Calculated properties

Q: What does r2SCAN+rVV10 give for lithium hydroxide (P4/nmm)?
A: The computed band gap E_g of an isolated single layer is 4.69 eV.